Within DFT-PBE, FeSb (P6_3/mmc) (NSP calculation) is found to have a density of states within about 0.4 eV of the Fermi level of 1.355 states/eV per atom and an energy relative to the ferromagnetic start of 141.8 meV per Fe atom.

Cu3O2Se (P-6m2) (5 GPa) was studied in DFT-PBEsol (remark: doubtful), where its density of states within about 0.4 eV of the Fermi level equals 0.505 states/eV per atom.

NbNiSi (F-43m) was studied in DFT-PBE (remark: doubtful), where its density of states within about 0.4 eV of the Fermi level equals 0.858 states/eV per atom.

CSi2 (P3m1) was studied in DFT-PBE, where its density of states within about 0.4 eV of the Fermi level equals 0.183 states/eV per atom.

TaSi5C5Sn (P3) (+3% uniaxial deformation along [11-20]) was studied in DFT-PBE, where its density of states within about 0.4 eV of the Fermi level equals 0.231 states/eV per atom, its energy relative to the unstrained cell equals 6.627 meV/atom and its uniaxial stress, positive in tension equals 5.722 GPa.

Within DFT-PBEsol, Ti3NbSi8 (Cm) is found to have a density of states within about 0.4 eV of the Fermi level of 0.336 states/eV per atom.

Within DFT-PBEsol, MgCd2Cu2HgO6 (Cm) is found to have a density of states within about 0.4 eV of the Fermi level of 0.378 states/eV per atom, a spin polarisation near the Fermi level of -34.57 % and a largest spin moment on one atom of 0.524 μB.

Within DFT (LDA), NaSb3O9 (P6/mmm) (+2% biaxial strain in (0001), no Poisson relaxation) (remark: doubtful) is found to have a density of states within about 0.4 eV of the Fermi level of 0.531 states/eV per atom.

Within DFT (LDA), NbW2Mo3S6Se6 (P-62m) (+3% uniaxial deformation along [0001]) (remark: doubtful) is found to have a density of states within about 0.4 eV of the Fermi level of 0.205 states/eV per atom.

Mo3ReS4Se4 (P-6m2) was studied in PBE+D3(BJ), where its density of states within about 0.4 eV of the Fermi level equals 0.249 states/eV per atom, its spin polarisation near the Fermi level equals 18.07 % and its largest spin moment on one atom equals 0.410 μB.

NbTiCN (Cm) was studied in DFT-PBEsol (remark: doubtful: two programs disagree under PBEsol), where its density of states within about 0.4 eV of the Fermi level equals 0.341 states/eV per atom.

Within DFT-r2SCAN, InAg3O2 (Cmme) (8 GPa) is found to have a density of states within about 0.4 eV of the Fermi level of 0.167 states/eV per atom.

MoSn3S8 (R-3m) (biaxially strained by +2.4% in the (0001) plane) was studied in DFT-r2SCAN, where its density of states within about 0.4 eV of the Fermi level equals 0.451 states/eV per atom, its energy relative to the unstrained cell equals 6.742 meV/atom and its mean in-plane stress, positive in tension equals 1.862 GPa.

Within DFT-PBEsol, LiVS2 (C2/m) is found to have a density of states within about 0.4 eV of the Fermi level of 0.554 states/eV per atom and a largest spin moment on one atom of 1.019 μB.

Within PBE+D3(BJ), Mo3ReS8 (P-6m2) (biaxially strained by +1% in the (0001) plane) is found to have a density of states within about 0.4 eV of the Fermi level of 0.264 states/eV per atom, a spin polarisation near the Fermi level of 17.21 %, an energy relative to the unstrained cell of 1.458 meV/atom and a mean in-plane stress, positive in tension of 1.871 GPa.

CrPdOSe (Pm) (+3% uniaxial strain along [100]) was studied in DFT (LDA), where its density of states within about 0.4 eV of the Fermi level equals 0.673 states/eV per atom, its largest spin moment on one atom equals 2.002 μB, its energy relative to the unstrained cell equals 3.795 meV/atom and its uniaxial stress, positive in tension equals 3.020 GPa.

ZrTi6PtSi8 (Pm) was studied in DFT (LDA), where its density of states within about 0.4 eV of the Fermi level equals 0.534 states/eV per atom.

Within PBE+D3(BJ), ordered TiSe0.75Te1.25 (Pm) (using the Mo4Se3Te5 cell parameters) is found to have a density of states within about 0.4 eV of the Fermi level of 0.511 states/eV per atom.

Within r2SCAN+rVV10, CoNiSi4 (R-3m) (-2.4% biaxial strain in (0001), no Poisson relaxation) is found to have a density of states within about 0.4 eV of the Fermi level of 0.161 states/eV per atom.

LaOs4Bi12 (Im-3) was studied in AM05, where its density of states within about 0.4 eV of the Fermi level equals 0.415 states/eV per atom.

Within DFT-PBEsol, Pt5B4 (P6_3/mmc) (using the Rh5B4 cell parameters) is found to have a density of states within about 0.4 eV of the Fermi level of 0.378 states/eV per atom.

Within DFT-PBEsol, RuCo2PdSi8 (P4/mmm) is found to have a density of states within about 0.4 eV of the Fermi level of 0.328 states/eV per atom.

PdPt2Se3 (Cmc21) was studied in DFT-PBEsol, where its density of states within about 0.4 eV of the Fermi level equals 0.563 states/eV per atom.

Within DFT-r2SCAN, TiVSi4 (P2/c) (uniaxial [100] strain of +2%, laterally clamped) is found to have a density of states within about 0.4 eV of the Fermi level of 0.372 states/eV per atom, an energy relative to the unstrained cell of 4.750 meV/atom and a uniaxial stress, positive in tension of 5.674 GPa.

MoW2S9 (Cmmm) (1 GPa) was studied in DFT-r2SCAN, where its density of states within about 0.4 eV of the Fermi level equals 0.548 states/eV per atom.

Within PBE+D3(BJ), CdO (Pmn21) (on the lattice of SnO) (remark: doubtful) is found to have a density of states within about 0.4 eV of the Fermi level of 0.085 states/eV per atom.

W3NbS8 (P-6m2) (biaxially strained by +1.5% in the (0001) plane) was studied in GFN1-xTB (tight binding), where its density of states within about 0.4 eV of the Fermi level equals 0.259 states/eV per atom, its energy relative to the unstrained cell equals 5.124 meV/atom and its mean in-plane stress, positive in tension equals 3.062 GPa.

HfNbTi2O8 (Cmmm) was studied in DFT-PBEsol, where its density of states within about 0.4 eV of the Fermi level equals 0.474 states/eV per atom, its spin polarisation near the Fermi level equals 25.64 % and its largest spin moment on one atom equals 0.180 μB.

CuZn5O6 (Cm) was studied in PBEsol+U (remark: doubtful), where its density of states within about 0.4 eV of the Fermi level equals 0.168 states/eV per atom and its spin polarisation near the Fermi level equals -84.53 %.

ordered Zr0.5Ti0.5Si2 (P2/c) was studied in DFT-r2SCAN, where its density of states within about 0.4 eV of the Fermi level equals 0.339 states/eV per atom.

Lu2Bi2AsCl (P3m1) was studied in r2SCAN+rVV10, where its density of states within about 0.4 eV of the Fermi level equals 0.595 states/eV per atom.

VW4Ge3Si7 (Cm) was studied in DFT-PBEsol, where its density of states within about 0.4 eV of the Fermi level equals 0.253 states/eV per atom.